Crystal  Symmetry  Theory  Resistivity rise at 300 K [% per K]  Resistivity at 77 K [μΩ cm]  Resistivity of 8nm wire along best of three axes at 300 K [μΩ cm]  Current weighted mean free path at 300 K [nm]  Drude lifetime at 300 K [fs]  Electronic thermal conductivity by Wiedemann Franz at 300 K [W/(m K)]
BaNi2Si2  Cmcm, no. 63  DFT (r2SCAN)  0.38  3.7  39  9.7  18  28